Calculated properties

the (11-20) TaWN2 surface (P3m1, #156) (7.5 Å film) was studied in DFT (r2SCAN), where its conduction band minimum below the vacuum level equals 3.77 eV.
Within hybrid DFT (HSE06), the (11-20) surface of Ge5SSe3Te (R3m) (7.9 Å film) is found to have a conduction band minimum below the vacuum level of 3.86 eV.
the (001) MoSi2O6 surface (C2/c, #15) (9.7 Å film) was studied in DFT-PBEsol, where its conduction band minimum below the vacuum level equals 6.69 eV.
Within HSE12, a sheet of SbSeCl (P3m1, #156) (2 layers) (remark: doubtful) is found to have a conduction band minimum below the vacuum level of 4.20 eV.
Within DFT (r2SCAN), the (100) Ba2Au2Sn surface (Immm, #71) (4.8 Å film) is found to have a conduction band minimum below the vacuum level of 2.41 eV.
Within r2SCAN+rVV10, the (101) SrAl2Te4 surface (P4/nbm, #125) (7.7 Å film) is found to have a conduction band minimum below the vacuum level of 3.47 eV.
the (101) Cu2ZnI4 surface (I-42m, #121) (21.3 Å film) was studied in DFT-PBEsol, where its conduction band minimum below the vacuum level equals 3.32 eV.
The (010) surface of CsNa2H3 (Immm) (9.5 Å film) was studied in DFT (r2SCAN), where its conduction band minimum below the vacuum level equals 0.40 eV.
The (110) surface of Ag2HgGeSe2Te2 (Fmm2) (15.3 Å film) was studied in DFT (LDA), where its conduction band minimum below the vacuum level equals 4.76 eV.
Within rVV10, a sheet of InPbClI2 (Cmcm, #63) (3 layers) is found to have a conduction band minimum below the vacuum level of 3.50 eV.
Within vdW-DF2, the (001) NaLiTe surface (Pnma, #62) (8.3 Å film) is found to have a conduction band minimum below the vacuum level of 1.86 eV.
the (010) beta-AgGaO2 surface (7.1 Å film) was studied in EV93, where its conduction band minimum below the vacuum level equals 4.38 eV.
Within r2SCAN+D3(BJ), a (11-20) film of ordered Mg0.5Hg0.5I (about 8 Å thick (on the ordered crystal's own axes)) is found to have a conduction band minimum below the vacuum level of 2.92 eV.
the (010) TiRuO3 surface (P2_1/m, #11) (11.0 Å film) was studied in SOGGA, where its conduction band minimum below the vacuum level equals 3.86 eV.
the (001) Ca3FeN3 surface (Cmcm, #63) (12.4 Å film) was studied in MS1, where its conduction band minimum below the vacuum level equals 2.74 eV.
A sheet of PtSSe (C2/m, #12) (2 layers) was studied in DFT (r2SCAN), where its conduction band minimum below the vacuum level equals 4.65 eV.